ScCo<sub>2</sub>C [P6<sub>2</sub>22], under uniaxial strain of +2.4% in the [1-100] direction
functional: SevenNet-0 (machine-learned potential)
energy relative to the unstrained cell: 1.517 meV/atom
uniaxial stress, positive in tension: 1.734 GPa

Fe3AlInSi3 [P-1], +1% biaxial strain in the (001) plane
functional: MACE-MPA-0 (machine-learned potential)
energy relative to the unstrained cell: 2.224 meV/atom
mean in-plane stress, positive in tension: 2.705 GPa

MgPb<sub>3</sub>Sn<sub>2</sub>Se<sub>6</sub> [P3m1], under uniaxial strain of -1% in the [11-20] direction
functional: SevenNet-l3i5 (machine-learned potential)
energy relative to the unstrained cell: 0.375 meV/atom
uniaxial stress, positive in tension: -0.431 GPa

orthorhombic Ga₂CrTeO₈ [Cmmm], +2.4% biaxial strain parallel to (001), zero out-of-plane strain
functional: r2SCAN meta-GGA
remark: doubtful: two programs disagree under PBEsol
energy relative to the unstrained cell: 15.64 meV/atom

Na<sub>2</sub>HgSnS<sub>2</sub>Te<sub>2</sub> [Fmm2], +1.5% strain along the [001] axis, no transverse cell relaxation
functional: r2SCAN meta-GGA
energy relative to the unstrained cell: 0.810 meV/atom
uniaxial stress, positive in tension: 0.552 GPa

Zr<sub>2</sub>PtS<sub>6</sub> [P-31m], under biaxial strain of +2% in the (0001) plane
functional: DFT-LDA
energy relative to the unstrained cell: 6.028 meV/atom
mean in-plane stress, positive in tension: 2.376 GPa
median energy of the optical transitions: 3.052 eV

Sr<sub>2</sub>SnH<sub>8</sub> [C2/m], under biaxial strain of +1% in the (001) plane
functional: r2SCAN meta-GGA
energy relative to the unstrained cell: 0.394 meV/atom
mean in-plane stress, positive in tension: 0.613 GPa

Y<sub>4</sub>Ir<sub>7</sub>Pb<sub>6</sub> [Im-3m], under uniaxial strain of +0.5% in the [001] direction
functional: PET-MAD-S 1.6 (machine-learned potential)
energy relative to the unstrained cell: 0.243 meV/atom
uniaxial stress, positive in tension: 0.809 GPa

chalcopyrite ZnSnSb<sub>2</sub>, under biaxial strain of -3% in the (110) plane
functional: DFT-LDA
energy relative to the unstrained cell: 17.96 meV/atom
mean in-plane stress, positive in tension: -3.238 GPa

A-type Ce<sub>2</sub>O<sub>3</sub>, under biaxial strain of -3% in the (11-20) plane
functional: SevenNet-l3i5 (machine-learned potential)
energy relative to the unstrained cell: 13.73 meV/atom
mean in-plane stress, positive in tension: -4.810 GPa

MgTe [F-43m], under biaxial strain of -0.5% in the (110) plane
functional: WC
energy relative to the unstrained cell: 0.280 meV/atom
mean in-plane stress, positive in tension: -0.283 GPa

CH7N7O4 [Pc], +1.5% biaxial strain in the (001) plane
functional: r²SCAN+D4
energy relative to the unstrained cell: 0.260 meV/atom
mean in-plane stress, positive in tension: 0.301 GPa